Calculated properties

compound & theory & remark & result \\
\hline
amorphous Ta50Bi30Nb20 oxide & r²SCAN with HSE06's shift & a learned potential made the glass & computed band gap energy by the Tauc method 3.99 eV; n at 633 nm 2.237 \\
amorphous Si90Ti10 oxide & r²SCAN & a learned potential made the glass & formation energy per atom -2.937 eV per atom \\
amorphous La39Ta32Ti18Hf11 oxide & r²SCAN with HSE06's shift & a learned potential made the glass & computed band gap energy by the Tauc method 4.70 eV; n at 633 nm 2.096 \\
melt-quenched amorphous AlSiYOxNy (Al:Si:Y = 47:35:18, O:N = 80:20) & r²SCAN & a learned potential made the glass & formation energy per atom -2.764 eV per atom \\
melt-quenched amorphous Ga₀.₁₅As₀.₄₄S₀.₄₁ & HSE & a learned potential made the glass & computed band gap excluding tail states 2.07 eV \\
melt-quenched amorphous Ge₀.₂₅As₀.₀₅Te₀.₂₅S₀.₄₅ & r²SCAN+rVV10 & a learned potential made the glass & mass density 3.784 g/cm3; tensile modulus 18.2 GPa; average atomic coordination 2.56; average nearest-neighbor bond length 2.371 Å; formation energy per atom -0.155 eV per atom \\
melt-quenched amorphous La₀.₅Pb₀.₃₉Hf₀.₁₁O₁.₃₆ & r²SCAN & a learned potential made the glass & static dielectric constant ε0 21.0 \\
melt-quenched amorphous SiOxNy (O:N = 30:70) & r²SCAN+rVV10 & a learned potential made the glass & mass density 2.945 g/cm3; tensile modulus 204 GPa; average cation CN 4.01; average nearest-neighbor bond length 1.714 Å; formation energy per atom -1.54 eV per atom \\
melt-quenched amorphous Ge–Si–S (10 at.% Ge, 20 at.% Si and 70 at.% S) & HSE & a learned potential made the glass & computed band gap excluding tail states 3.64 eV \\
melt-quenched amorphous Zr₀.₅Ti₀.₃₆Bi₀.₁₄O₁.₉₃ & r²SCAN & a learned potential made the glass & static dielectric constant ε0 26.1 \\
melt-quenched amorphous SiZrOxNy (Si:Zr = 79:21, O:N = 29:71) & r²SCAN with HSE06's shift & a learned potential made the glass & computed band gap energy by the Tauc method 3.69 eV; n at 633 nm 2.078 \\
amorphous H48Si30N22 at 2.353 g/cm³ & r²SCAN+rVV10 & a learned potential made the glass & tensile modulus 110 GPa; average nearest-neighbor bond length 1.753 Å; formation energy per atom -0.352 eV per atom; p 11 GPa \\
melt-quenched amorphous Ge₀.₁₆Te₀.₃₄S₀.₅ & r²SCAN with HSE06's shift & a learned potential made the glass & n at 1550 nm 2.978 \\
melt-quenched amorphous Zn₀.₆₅Ge₀.₂₅Ga₀.₁O₁.₃ & r²SCAN with HSE06's shift & a learned potential made the glass & n at 633 nm 1.922 \\
melt-quenched amorphous Sb₀.₃₈Se₀.₁₂S₀.₅ & r²SCAN & a learned potential made the glass & static dielectric constant ε0 19.2 \\
amorphous N36H30B18Si16 at 2.051 g/cm³ & r²SCAN with HSE06's shift & a learned potential made the glass; this method failed a lab check: refractive index & n at 633 nm 1.880 \\
melt-quenched amorphous Sb₀.₅Se₀.₄₅S₀.₀₅ & r²SCAN with HSE06's shift & a learned potential made the glass; this method failed a lab check: Tauc gap, between like materials & computed band gap energy by the Tauc method 0.867 eV \\
amorphous Zn80W20 oxide & r²SCAN with HSE06's shift & a learned potential made the glass & n at 633 nm 2.001 \\
amorphous Si65La18Ti11Zr6 oxide & r²SCAN+rVV10 & a learned potential made the glass & mass density 3.389 g/cm3; tensile modulus 65.2 GPa; average cation CN 4.71; average nearest-neighbor bond length 1.924 Å; formation energy per atom -3.18 eV per atom \\
melt-quenched amorphous Zn₀.₇₁Si₀.₁₉Sn₀.₁O₁.₂₉ & r²SCAN with HSE06's shift & a learned potential made the glass & n at 633 nm 1.880 \\
amorphous Hf85Lu15 oxynitride with 30% N & r²SCAN+rVV10 & a learned potential made the glass & mass density 9.870 g/cm3; tensile modulus 160 GPa; average cation CN 6.05; average nearest-neighbor bond length 2.148 Å; formation energy per atom -3.11 eV per atom \\
amorphous Sb39Ag5Se56 & r²SCAN with HSE06's shift & a learned potential made the glass; this method failed a lab check: Tauc gap, between like materials & computed band gap energy by the Tauc method 1.28 eV \\
melt-quenched amorphous Si₀.₅₄K₀.₃Na₀.₁₆O₁.₃₁ & r²SCAN+rVV10 & a learned potential made the glass & mass density 2.384 g/cm3; tensile modulus 40.3 GPa; average cation CN 4.92; average nearest-neighbor bond length 2.231 Å; formation energy per atom -2.74 eV per atom \\
amorphous Ta57Ti28Bi15 oxide & r²SCAN with HSE06's shift & a learned potential made the glass & computed band gap energy by the Tauc method 4.23 eV; n at 633 nm 2.215 \\